{"formula": "Sc2SiS", "sg": "R-3m, no. 166", "xc": "PBEsol", "second-order elastic constant C13 [GPa]": 69.81, "second-order elastic constant C33 [GPa]": 153.8, "second-order elastic constant C44 [GPa]": 80.73, "polycrystalline Poisson's ratio ν (Hill average)": 0.316, "vL (polycrystal) [km/s]": 6.445, "vt (polycrystal) [km/s]": 3.344}
{"formula": "AsOF", "sg": "Pna2_1, no. 33", "xc": "r2SCAN+D3(BJ)", "remark": "without LO-TO splitting", "maximum zone-center phonon frequency (no LO-TO splitting) [1/cm]": 804}
{"formula": "Cd4Zn2Se5Te", "sg": "P3m1, no. 156", "case": "at 1 GPa", "xc": "Stillinger-Weber (force field)", "lowest q = 0 optical phonon frequency ν_opt (minus sign if imaginary) [1/cm]": 31.42}
{"formula": "LaCr2Si2C", "sg": "P4/mmm, no. 123", "case": "-1% uniaxial strain along [001]", "xc": "PBEsol", "cell volume per atom [Å^3/atom]": 14.0}
{"formula": "K2TeS2", "sg": "Cmc21", "case": "on the lattice of Rb2TeS2", "xc": "HSE06", "computed lowest direct bandgap [eV]": 1.938}
{"formula": "In3Al2As5", "sg": "Imm2, no. 44", "xc": "r2SCAN", "directionally averaged hole effective mass (harmonic mean) [m_e]": 0.154}
{"formula": "La2RhPtGa6", "sg": "Amm2, no. 38", "xc": "PBEsol", "mean Rh–neighbor distance (5 nearest neighbors) [Å]": 2.449}
{"formula": "Cs4RbCuO2Te", "sg": "P4/mmm", "xc": "r2SCAN+D4", "remark": "doubtful", "mean clamped-ion dielectric constant": 3.432, "long-wavelength refractive index n∞ averaged over polarisation directions": 1.853}
{"formula": "Ag2SiS3", "sg": "Cc, no. 9", "xc": "HISS", "bulk modulus B0 [GPa]": 56}
{"formula": "PdAu4Sn", "sg": "C2/m", "xc": "BEEF-vdW", "cell volume per atom [Å^3/atom]": 19.0}
{"formula": "Ga2Al2TeS3Se2", "sg": "P1", "xc": "evGW@r2SCAN", "computed electronic band gap [eV]": 3.63}
{"formula": "Heusler TiCu2Al", "xc": "r2SCAN", "remark": "without LO-TO splitting", "maximum zone-center phonon frequency (no LO-TO splitting) [1/cm]": 298}